DFT results

At the HSE06 ΔSCF on r2SCAN geometries level, an O atom (neighbours Ga at 1.85 Å (which has 4 O), In at 2.19 Å (6 O), In at 2.23 Å (6 O), In at 2.63 Å (6 O); 3.93 Å from the defect) at an O vacancy (charge +2; the missing O was bonded to 2 Ga and 1 Zn; nearest metals Ga at 2.3 Å, Zn at 2.4 Å, Ga at 2.4 Å, Ga at 3.1 Å and In at 3.5 Å) in a-InGaZnO4 (remark: not checked against measurements; a learned potential made the glass; without the cell's charged background, about 0.2 eV higher per unit of positive charge) shows a XPS chemical shift ΔEb of the O 1s level relative to its mean in the defect-free film of -0.11 eV. According to rev-vdW-DF2, CH3CH* + O* → CH2CH* + OH* on Mo(321) (remark: not checked against measurements) has a ΔE_rxn (species adsorbed separately) of -0.06 eV. At the DD-PBE0 on HSE06 geometries level, Mg at a substitutional site in c-elemental silicon (charge state 0, S = 1, approximately C_3v symmetry) (remark: such values missed their lab check; not corrected for spin contamination) shows a spin-spin dipolar zero-field splitting parameter D of 436 MHz and an unsigned ZFS E value (electron spin dipolar term only) of 0.00 MHz. At the r2SCAN+rVV10 level, the etch step *HfF4 + HCl(g) → *HfF4-Cl + H (on 1 O) (HCl splitting its H-Cl bond) on surface-fluorinated monoclinic HfO2(-111) (F coverage: 18.3 atoms/nm²) (site with one Hf atom initially bonded to three O (1.96, 1.98, 2.22 Å) and four F (2.01, 2.05, 2.14, 2.34 Å), 1.31 nm² surface cell) (remark: the surface is metastable, as it has a lower form) shows a ZPE correction to Ea (from the adsorbed state) of -0.05 eV, a ZPE(TS) − ZPE(separated reactants) of 0.01 eV, a ΔZPE_ads (before reaction) of 0.06 eV and a ZPE correction to the reaction energy (separated reactants → product) of 0.14 eV. According to HSE06-D3(BJ)//r2SCAN+rVV10, the reaction O-H* + MoO2Cl2 → O-MoO2Cl* + HCl at a full inhibitor layer of acetylacetone (enol) (bound by Hacac → C5H7O2* + H*; 0.7 per nm²) on OH-terminated amorphous SiO2 (4.1 OH nm⁻²) (in-plane cell area 1.45 nm²) (remark: not checked against measurements; one patch of a glass that a learned potential made; the slab has a lower form) has an ETS relative to the separated reactants of -0.31 eV, a reaction barrier from the adsorbed state of 0.77 eV, a reaction energy with the products still adsorbed, referenced to the separated reactants of -0.84 eV and a ΔEr for non-interacting reactants going to non-interacting products of -0.27 eV. According to CCSD(T) with measured sublimation enthalpies, the reaction Ru(PF3)5(g) + 15 chd(g) → Ru(s) + 15 C6H6(g) + 5 PH3(g) + 15 HF(g) (chd: 1,3-cyclohexadiene) has an enthalpy of reaction at 298 K of 5.78 eV. According to optB88-vdW on rev-vdW-DF2 geometries, an ordered monolayer of the alcohol C12H26O (R-OH → RO* + ½ H2, R = dodecyl) on bare (111)-oriented copper surface (molecules packed at 4.55 per nm², 1 to a cell) (remark: this kind of calculation missed its lab check; such changes were mostly too negative; noisy by about 0.05 eV) has a work function difference (coated minus uncoated) of -1.56 eV. At the HSE06 on r2SCAN geometries level, an O atom (bonded to 3 Ga; 3.50 Å from the defect) at an O vacancy holding one H (charge +1; as H on metal; the missing O was bonded to 4 Ga; nearest metals Ga at 1.8 Å, Ga at 2.1 Å, Ga at 2.2 Å, Ga at 2.3 Å and Ga at 3.4 Å) in amorphous Ga2O3 (remark: such values missed their lab check; a learned potential made the glass) shows a ¹⁷O C_Q of 3.83 MHz. According to transition-state theory on ωB97M-V//r2SCAN+rVV10, the reaction [C6H6N]* + AlMe2(OiPr) → Me* + [C6H6N]AlMe(OiPr) (AlMe2(OiPr) = isopropoxodimethylaluminium) at a full inhibitor layer of aniline (bound by aniline + OH* → C6H6N* + H2O; 4.5 per nm²) on OH-terminated amorphous Al2O3 (7.2 OH nm⁻²) (1.11 nm² surface unit cell, gas-phase pressure of 10 Pa) (remark: not checked against measurements; a higher saddle may lie on the way; an unconfirmed saddle; one patch of a glass that a learned potential made; the slab has a lower form; with estimated vibrations) has a log10 of the first-order rate constant for reaction of the adsorbed species, in s⁻¹, at 250 °C of -16.6. According to RPBE, the Σ29 (520)[001] symmetric tilt grain boundary in bcc W (remark: not checked against measurements) has a separation work of 4.62 J/m2.